First-principles data

HSE06-D3(BJ)//r²SCAN+rVV10 predicts that the etch step (*Si)(*SiH)2SiH + HF(g) → (*Si)(*SiH)2SiF + H2(g) (HF replacing H) on Si(110), with one H on each top Si atom (1.25 nm² cell) (remark: not checked against measurements) has an adsorption energy of the pre-reaction complex (negative if exothermic) of -0.12 eV, a ΔE$_{rxn}$ with reactants and products at infinite separation of -0.83 eV, a ΔE (separated reactants → adsorbed products) of -0.87 eV and an E$_{des}$ of the gaseous product of 0.04 eV.

r²SCAN+rVV10 predicts that the etch step (*O)3Si(CH3) + H2O(g) → (*O)2Si(CH3)(OH) + *OH (H2O breaking the Si-O back bond) on α-cristobalite SiO2(101) with 4.9 Si-CH3 per nm² (A$_{cell}$ = 1.63 nm²) (remark: not checked against measurements) has an adsorption energy of the pre-reaction complex (negative if exothermic) of -0.41 eV, a product energy relative to the separated reactants of 1.00 eV and a relative energy of the product at the best site found (separated reactants as zero) of -0.10 eV.

HSE06-D3(BJ)//r²SCAN+rVV10 with a CCSD(T) cluster correction gives the reaction PH3(g) → PH2* + H* (dissociative adsorption) at two bonded surface atoms (bare Ge and bare Ge) on otherwise H-covered Ge(110) (1.36 nm² cell) (remark: not checked against measurements) a precursor-state adsorption energy before reaction (negative = bound) of -0.90 eV and a reaction energy from separated reactants to product of -1.74 eV.

RPBE//r²SCAN+rVV10 predicts that the etch step HCl(g) → Cl (on 1 Hf) + H (on 1 O) (HCl splitting its H-Cl bond, starting over Hf and O) on amorphous HfO$_{2}$ with an unpassivated surface (1.19 nm² slab cell) (remark: not checked against measurements; one patch of a glass that a learned potential made) has an adsorption energy of the unreacted molecule (negative = exothermic) of 0.14 eV and a reaction energy relative to the separated reactants of -1.45 eV.

RPBE//r²SCAN+rVV10 gives the reaction SiH4(g) + H* → SiH3* + H2(g) (exchange with a surface group; the molecule's Si atom gives one of its own H atoms to the leaving group, and takes the surface's) at a surface Si atom on H-covered pseudomorphic Si$_{0.5}$Ge$_{0.5}$(001)-2×1 with the in-plane lattice of Si, film strain −2.0% (in-plane supercell area 2.36 nm²) (remark: not checked against measurements; one random arrangement of the alloy) a precursor-state adsorption energy before reaction (negative = bound) of 0.17 eV, an energy of the separated products relative to the separated reactants of 0.01 eV, a ΔE$_{rxn}$ from the separated reactants to the adsorbed products, prior to desorption of 0.07 eV and an energy required to desorb the gaseous product of -0.06 eV.

HSE06-D3(BJ)//r²SCAN+rVV10 with a ωB97M-V cluster correction predicts that the etch step (*C)3Si(OH) + HBr(g) → (*C)3SiBr + H2O(g) (HBr replacing OH) on 4H-SiC(0001) with all surface Si atoms passivated by one OH each (A$_{cell}$ = 0.98 nm²) (remark: not checked against measurements; on the hexagonally stacked one of this polytype's two terraces) has an adsorption energy of the pre-reaction complex (negative if exothermic) of -0.27 eV, a ΔE$_{rxn}$ with reactants and products at infinite separation of 0.44 eV, a ΔE (separated reactants → adsorbed products) of 0.00 eV and an E$_{des}$ of the gaseous product of 0.43 eV.